Simulation summary

According to PBEsol (partly with r2SCAN force constants) + T-matrix and Boltzmann transport, Sn_B in zinc-blende BP (defect charge +1, carrier-phonon scattering not included) (remark: the same calculation in r2SCAN missed its lab check on dopants that give free carriers; from a small supercell, whose images affect the defect strongly) has a number density of defects degrading the 300 K lattice thermal conductivity by 10% of 1.1e+18 cm⁻³ and a number density of defects degrading the 300 K lattice thermal conductivity by 50% of 2.7e+19 cm⁻³. According to PBEsol (partly with r2SCAN force constants) + T-matrix and Boltzmann transport, a vacancy on O's site in α-Ga2O3 (R-3c) (neutral, averaged over directions) (remark: the same calculation in r2SCAN missed its lab check; may not be converged in the phonon mesh; the change in the bonds probably reaches beyond the atoms calculated; a lower structure may have been missed; this charge state may not be the stable one) has a number density of defects degrading the 300 K lattice thermal conductivity by 10% of 8.3e+19 cm⁻³. At the HSE06 (partly with r2SCAN force constants) + T-matrix and Boltzmann transport level, As_O in m-HfO2 (three-coordinate oxygen site with arsenic relaxed off center, charge state -1, without electron-phonon scattering, orientationally averaged) (remark: the same calculation in r2SCAN missed its lab check on dopants that give free carriers; the defect's scattering is probably a little low; the host's anharmonic force constants fit less well than usual) shows a number density of defects degrading the 300 K lattice thermal conductivity by 10% of 2.2e+19 cm⁻³ and a number density of defects degrading the 300 K lattice thermal conductivity by 50% of 3.7e+20 cm⁻³. According to r2SCAN + T-matrix and Boltzmann transport, Fe_i in zinc-blende GaAs (charge state 0, 2 unpaired spins) (remark: this method missed its lab check; leaves out scattering by the defect's spin or reorientation) has a number density of defects degrading the 300 K lattice thermal conductivity by 10% of 1.5e+19 cm⁻³ and a number density of defects degrading the 300 K lattice thermal conductivity by 50% of 2.3e+20 cm⁻³. According to PBEsol (partly with r2SCAN force constants) + T-matrix and Boltzmann transport, interstitial Mg in zinc-blende AlAs (F-43m) (charge +2, no free-carrier scattering) (remark: the same calculation in r2SCAN missed its lab check on dopants that give free carriers; the defect's scattering is probably a little low) has a number density of defects degrading the 300 K lattice thermal conductivity by 10% of 1.1e+19 cm⁻³ and a number density of defects degrading the 300 K lattice thermal conductivity by 50% of 1.8e+20 cm⁻³. At the r2SCAN + T-matrix and Boltzmann transport level, interstitial F in zinc-blende GaP (F-43m) (charge -1, no free-carrier scattering) (remark: this method missed its lab check on dopants that give free carriers; the defect's scattering is probably a little low) shows a number density of defects degrading the 300 K lattice thermal conductivity by 10% of 3.4e+18 cm⁻³ and a number density of defects degrading the 300 K lattice thermal conductivity by 50% of 7.4e+19 cm⁻³. According to HSE06 (partly with r2SCAN force constants) + T-matrix and Boltzmann transport, Ti_In in bixbyite In2O3 (In site with C2 symmetry, charge state +1, free-carrier scattering neglected) (remark: the same calculation in r2SCAN missed its lab check on dopants that give free carriers; the defect's scattering is probably a little low) has a number density of defects degrading the 300 K lattice thermal conductivity by 10% of 2e+20 cm⁻³. According to PBEsol (partly with r2SCAN force constants) + T-matrix and Boltzmann transport, B_Ga in wurtzite GaN (neutral defect, directionally averaged) (remark: the same calculation in r2SCAN missed its lab check; from a small supercell, whose images affect the defect strongly) has a number density of defects degrading the 300 K lattice thermal conductivity by 10% of 1.4e+19 cm⁻³ and a number density of defects degrading the 300 K lattice thermal conductivity by 50% of 2.4e+20 cm⁻³. According to r2SCAN + T-matrix and Boltzmann transport, C_Mg in rock-salt MgO (net charge -2, 2 unpaired e⁻, C relaxes off-site to a V-C_i-like complex, no scattering by free electrons or holes) (remark: this method missed its lab check on dopants that give free carriers; the defect's scattering is probably a little low; leaves out scattering by the defect's spin or reorientation) has a number density of defects degrading the 300 K lattice thermal conductivity by 10% of 1.3e+19 cm⁻³ and a number density of defects degrading the 300 K lattice thermal conductivity by 50% of 1.6e+20 cm⁻³. According to HSE06 (partly with r2SCAN force constants) + T-matrix and Boltzmann transport, Mg_Al in B3 AlSb (defect charge -1, carrier-phonon scattering not included) (remark: the same calculation in r2SCAN missed its lab check on dopants that give free carriers; the defect's scattering is probably a little low) has a number density of defects degrading the 300 K lattice thermal conductivity by 10% of 8.8e+18 cm⁻³ and a number density of defects degrading the 300 K lattice thermal conductivity by 50% of 1.3e+20 cm⁻³. According to PBEsol (partly with r2SCAN force constants) + T-matrix and Boltzmann transport, Ga_Si in 4H-SiC (P63mc, #186) (4H polytype, Si(h) site, q = -1, no phonon-carrier scattering, directionally averaged) (remark: the same calculation in r2SCAN missed its lab check on dopants that give free carriers; the defect's scattering is probably a little low; from a small supercell, whose images affect the defect strongly) has a number density of defects degrading the 300 K lattice thermal conductivity by 10% of 3.7e+18 cm⁻³ and a number density of defects degrading the 300 K lattice thermal conductivity by 50% of 8.7e+19 cm⁻³. According to r2SCAN + T-matrix and Boltzmann transport, Mo on Al's site in wurtzite AlN (P63mc) (charge +3, no free-carrier scattering, averaged over directions) (remark: this method missed its lab check on dopants that give free carriers; the defect's scattering is probably a little low) has a number density of defects degrading the 300 K lattice thermal conductivity by 10% of 3.2e+18 cm⁻³ and a number density of defects degrading the 300 K lattice thermal conductivity by 50% of 4.3e+19 cm⁻³. According to r2SCAN + T-matrix and Boltzmann transport, interstitial Si in cubic BAs (F-43m) (charge +2, no free-carrier scattering) (remark: this method missed its lab check on dopants that give free carriers) has a number density of defects degrading the 300 K lattice thermal conductivity by 10% of 2.9e+17 cm⁻³ and a number density of defects degrading the 300 K lattice thermal conductivity by 50% of 3.1e+18 cm⁻³. According to PBEsol (partly with r2SCAN force constants) + T-matrix and Boltzmann transport, Hf_Al in α-Al2O3 (R-3c, #167) (uncharged defect with 1 unpaired spin, mean over directions) (remark: the same calculation in r2SCAN missed its lab check; leaves out scattering by the defect's spin or reorientation; may not be converged in the phonon mesh; the force constants are rough; sensitive to a small gap between the defect's levels) has a number density of defects degrading the 300 K lattice thermal conductivity by 10% of 1.4e+19 cm⁻³ and a number density of defects degrading the 300 K lattice thermal conductivity by 50% of 3e+20 cm⁻³. According to r2SCAN + T-matrix and Boltzmann transport, Sc_Si in beta-Si3N4 (defects of charge -1, no scattering by free electrons or holes, mean over crystal directions) (remark: this method missed its lab check on dopants that give free carriers; the defect's scattering is probably a little low; this method makes the pure crystal's conductivity far too high; a defect's relative effect may be much too large) has a number density of defects degrading the 300 K lattice thermal conductivity by 10% of 3.5e+18 cm⁻³ and a number density of defects degrading the 300 K lattice thermal conductivity by 50% of 5.3e+19 cm⁻³. At the HSE06 (partly with r2SCAN force constants) + T-matrix and Boltzmann transport level, O_P in zinc-blende AlP (defect charge -1, O in a relaxed off-site position, scattering by free carriers excluded) (remark: the same calculation in r2SCAN missed its lab check on dopants that give free carriers; the defect's scattering is probably a little low) shows a number density of defects degrading the 300 K lattice thermal conductivity by 10% of 6.7e+18 cm⁻³ and a number density of defects degrading the 300 K lattice thermal conductivity by 50% of 8.1e+19 cm⁻³. According to PBEsol (partly with r2SCAN force constants) + T-matrix and Boltzmann transport, Sn_Zn in zinc-blende ZnSe (defect charge +2, carrier-phonon scattering not included) (remark: the same calculation in r2SCAN missed its lab check on dopants that give free carriers; the defect's scattering is probably a little low; the change in the bonds probably reaches beyond the atoms calculated) has a number density of defects degrading the 300 K lattice thermal conductivity by 10% of 4.5e+19 cm⁻³ and a number density of defects degrading the 300 K lattice thermal conductivity by 50% of 6.5e+20 cm⁻³. At the PBEsol (partly with r2SCAN force constants) + T-matrix and Boltzmann transport level, Al_Sn in cassiterite (SnO2) (defects of charge -1, no scattering by free electrons or holes, mean over crystal directions) (remark: the same calculation in r2SCAN missed its lab check on dopants that give free carriers; the defect's scattering is probably a little low) shows a number density of defects degrading the 300 K lattice thermal conductivity by 10% of 4.9e+19 cm⁻³ and a number density of defects degrading the 300 K lattice thermal conductivity by 50% of 7.3e+20 cm⁻³. According to r2SCAN + T-matrix and Boltzmann transport, H_i in cubic BN (defect charge -1, carrier-phonon scattering not included) (remark: this method missed its lab check on dopants that give free carriers; the defect's scattering is probably a little low) has a number density of defects degrading the 300 K lattice thermal conductivity by 10% of 6.3e+18 cm⁻³ and a number density of defects degrading the 300 K lattice thermal conductivity by 50% of 1.1e+20 cm⁻³. According to r2SCAN + T-matrix and Boltzmann transport, B_i in diamond-cubic Ge (Fd-3m, #227) (defect charge +1, carrier-phonon scattering not included) (remark: this method missed its lab check on dopants that give free carriers) has a number density of defects degrading the 300 K lattice thermal conductivity by 10% of 1.5e+19 cm⁻³ and a number density of defects degrading the 300 K lattice thermal conductivity by 50% of 4.5e+20 cm⁻³. At the HSE06 (partly with r2SCAN force constants) + T-matrix and Boltzmann transport level, Fe_Ge in zinc-blende Ge0.5Si0.5 (modeled as ordered, uncharged defect) (remark: the same calculation in r2SCAN missed its lab check; from a small supercell, whose images affect the defect strongly; the real, disordered material conducts heat much less well) shows a number density of defects degrading the 300 K lattice thermal conductivity by 10% of 1.5e+19 cm⁻³ and a number density of defects degrading the 300 K lattice thermal conductivity by 50% of 1.9e+20 cm⁻³. According to PBEsol (partly with r2SCAN force constants) + T-matrix and Boltzmann transport, H_i in diamond cubic Si (Fd-3m, #227) (defect charge -1, carrier-phonon scattering not included) (remark: the same calculation in r2SCAN missed its lab check on dopants that give free carriers; from a small supercell, whose images affect the defect strongly) has a number density of defects degrading the 300 K lattice thermal conductivity by 10% of 2.2e+19 cm⁻³ and a number density of defects degrading the 300 K lattice thermal conductivity by 50% of 6.4e+20 cm⁻³. According to r2SCAN + T-matrix and Boltzmann transport, La_In in ZnInGaO4 (R3m, #160) (ordered structure, neutral defect, directionally averaged) (remark: this method missed its lab check; the real, disordered material conducts heat much less well) has a number density of defects degrading the 300 K lattice thermal conductivity by 10% of 8.7e+19 cm⁻³. At the HSE06 (partly with r2SCAN force constants) + T-matrix and Boltzmann transport level, Si_In in cubic InP (F-43m, #216) (defect charge +1, carrier-phonon scattering not included) (remark: the same calculation in r2SCAN missed its lab check on dopants that give free carriers; the defect's scattering is probably a little low) shows a number density of defects degrading the 300 K lattice thermal conductivity by 10% of 5.9e+18 cm⁻³ and a number density of defects degrading the 300 K lattice thermal conductivity by 50% of 8.5e+19 cm⁻³.